First-principles data

AgSe2O5 [P-1, no. 2], neutral Se-site vacancy (site 2 of 2), 32 atoms per supercell by optB88-vdW+U => total magnetic moment per cell 0.045 μ_B, maximum spin magnetic moment on a single atom 0.310 μ_B